interstitial B in the amorphous film of an a-Ti₀.₅₀Ge₀.₅₀/Ge contact (site 1, 3 Ti and 5 Ge neighbors, sample 2) by r²SCAN (VASP, relaxed) → segregation energy with respect to a bulk site 0.303 eV, change in electron barrier height (ΔΦB,n) 0.0853 eV, V_doped − V_undoped 6.41 Å^3
Σ11(113) grain boundary in Rh with substitutional F at the loose site by PET-MAD (a learned potential) → mean segregation energy ΔE_seg per point defect -1.43 eV, grain boundary formation energy -1.49 J/m2, excess free volume 0.982 Å
atomic oxygen on the Fe monolayer supported on Os(0001) by PET-MAD (a learned potential) → E_ads(O) at 1/4 ML -4.81 eV, differential O adsorption energy from 1/4 to 1/2 ML -4.48 eV, incremental adsorption energy of O from 1/2 to 1 ML coverage -3.85 eV, O–surface stretching frequency at 1/4 ML 472 cm⁻¹
substitutional S on Si site 1, coordinated by 2 Ti and 2 Si, on the film side of the interface between Si and amorphous Ti₀.₅₀Si₀.₅₀ (wide sample 9) by r2SCAN → V_doped − V_undoped -1.23 Å^3, post-dopant-removal residual energy 0.0019 eV, magnitude of the residual volume change after removing the dopant 0.95 Å^3
Σ3(112) grain boundary in Mo with O in hole 1 and O in hole 2 and S for its tight atom, in a 2-fold cell by r²SCAN (our DFT code, relaxing) → mean segregation energy ΔE_seg per point defect -1.31 eV, grain boundary formation energy -1.99 J/m2, excess free volume 1.10 Å
a Σ17(410) grain boundary in Cu with S in hole 1 by LDA (SIESTA, on a learned potential's structure, basis: double-ζ polarised) → RA product 0.6745 fΩ m²
a-Co₀.₅₀Si₀.₅₀/Si contact sample 4 with B at interstitial site 1 of the amorphous film (2-fold coordinated by cobalt) by HSE06+SOC → segregation energy with respect to a bulk site 0.175 eV, change in electron barrier height (ΔΦB,n) 0.204 eV
Ga_Si at the a-Ti₀.₅₀Si₀.₅₀/Si contact (plane 3, site 1, 4 Si neighbours, wide sample 1) by HSE06 (VASP, unrelaxed) → segregation energy with respect to a bulk site -1.06 eV, change in electron barrier height (ΔΦB,n) 0.229 eV